{"formula": "hexagonal BeO(10-10) covered by cubic Nb3Ge(100)", "xc": "r2SCAN+rVV10 with HSE06 band edges", "remark": "this method failed a lab check: a barrier's change between two metals on one substrate", "barrier height Φ_Bn [eV]": 4.84, "barrier height Φ_Bp [eV]": 4.76}
{"formula": "Zn(0001) on SiO2(0001) (quartz structure)", "xc": "r2SCAN+rVV10 with HSE06 band edges", "barrier height Φ_Bn [eV]": 2.36}
{"formula": "Fm-3m Al(110) on Cmcm BaZnOS(011), fit 2", "xc": "r2SCAN+rVV10 with HSE06 band edges", "remark": "this method failed a lab check: a barrier's change between two metals on one substrate", "barrier height Φ_Bn [eV]": 0.826, "barrier height Φ_Bp [eV]": 2.55}
{"formula": "cubic MgTe2(110) covered by β-W(110), coincidence cell 2", "xc": "r2SCAN+rVV10 with HSE06 band edges", "remark": "this method failed a lab check: a barrier's change between two metals on one substrate", "barrier height Φ_Bn [eV]": 0.809, "barrier height Φ_Bp [eV]": 0.933}
{"formula": "CuZn(110)/AlF3(10−10) interface", "xc": "r2SCAN+rVV10 with HSE06 band edges", "barrier height Φ_Bn [eV]": 2.55}
{"formula": "Hf0.7Ca0.3O1.7 in contact with GaN", "xc": "r2SCAN with hybrid band edges", "remark": "a learned potential made the glass; this method failed a lab check: barrier for electrons", "CBO (Hf0.7Ca0.3O1.7 relative to GaN) [eV]": 2.07}
{"formula": "C-type Lu2O3(110) covered by cubic VN(100)", "xc": "r2SCAN+rVV10 with HSE06 band edges", "remark": "this method failed a lab check: a barrier's change between two metals on one substrate", "barrier height Φ_Bn [eV]": 2.19, "barrier height Φ_Bp [eV]": 3.53}
{"formula": "ZrSiSe contact to single-layer PtS2", "xc": "r2SCAN+rVV10 with HSE06 band edges", "remark": "this method failed a lab check: a barrier's change between two contacts, against spectra", "barrier height Φ_Bn [eV]": 0.787, "barrier height Φ_Bp [eV]": 1.86}
{"formula": "orthorhombic ZrGeTe4(010) covered by cubic ScS(100)", "xc": "r2SCAN+rVV10 with HSE06 band edges", "remark": "this method failed a lab check: a barrier's change between two metals on one substrate", "barrier height Φ_Bn [eV]": 0.338, "barrier height Φ_Bp [eV]": 0.301}
{"formula": "SiO2(001) [P41212] covered by cubic Laves phase YPt2(100)", "xc": "r2SCAN+rVV10 with HSE06 band edges", "remark": "this method failed a lab check: a barrier's change between two metals on one substrate", "barrier height Φ_Bn [eV]": 2.31, "barrier height Φ_Bp [eV]": 5.24}
{"formula": "tetragonal Cu2CdSiTe4(110) covered by hexagonal NdGa2(10-11), coincidence cell 2", "xc": "r2SCAN+rVV10 with HSE06 band edges", "remark": "this method failed a lab check: a barrier's change between two metals on one substrate; 4f levels left out", "barrier height Φ_Bn [eV]": 0.594, "barrier height Φ_Bp [eV]": 0.546}
{"formula": "Pm-3m HfRu(111) on P63/mmc TlInS2(0001)", "xc": "r2SCAN+rVV10 with HSE06 band edges", "remark": "this method failed a lab check: a barrier's change between two metals on one substrate", "barrier height Φ_Bn [eV]": -0.403, "barrier height Φ_Bp [eV]": 1.19}
{"formula": "P6422 TaSi2(10-10) on I-42d CuGaSe2(110)", "xc": "r2SCAN+rVV10 with HSE06 band edges", "remark": "this method failed a lab check: a barrier's change between two metals on one substrate", "barrier height Φ_Bn [eV]": 0.529, "barrier height Φ_Bp [eV]": 0.834}
{"formula": "tetragonal LaCuOS(001) covered by cubic TaC(100)", "xc": "r2SCAN+rVV10 with HSE06 band edges", "remark": "this method failed a lab check: a barrier's change between two metals on one substrate", "barrier height Φ_Bn [eV]": 1.60, "barrier height Φ_Bp [eV]": 1.26}
{"formula": "Ag(111) contact to single-layer GeSe", "xc": "r2SCAN+rVV10 with HSE06 band edges", "remark": "this method failed a lab check: a barrier's change between two contacts, against spectra", "barrier height Φ_Bn [eV]": 0.836, "barrier height Φ_Bp [eV]": 1.03}
{"formula": "cubic MnO(100) covered by tetragonal Mo3B2(100)", "xc": "r2SCAN+rVV10 with HSE06 band edges", "remark": "this method failed a lab check: a barrier's change between two metals on one substrate", "barrier height Φ_Bn [eV]": 1.70, "barrier height Φ_Bp [eV]": 1.31}